Simulation summary

amorphous SiO<sub>2</sub> with a surface OH density of 4.1 nm⁻², O atom (in C4H11O3Si; bonded to H and Si; donating an H bond to O) of the adsorbed product of the step O-Si(OEt)3* + H2O → O-Si(OH)(OEt)2* + EtOH (earlier: Si(OEt)4 binds at O-H and loses OEt as EtOH), adsorption density 0.69 nm⁻²
functional: HSE06 ΔSCF on r2SCAN+rVV10 geometries
remark: its lab check passed, but had no case like this; one small patch, and a learned potential made the glass; the surface is metastable, as it has a lower form; the product may have lower forms
O 1s core-level binding energy (CLBE, from the surface's pre-adsorption vacuum level, aligned to one measured peak): 537.96 eV
oxygen 1s core-electron binding energy shift (ΔCEBE) from the same level in the substrate: -0.21 eV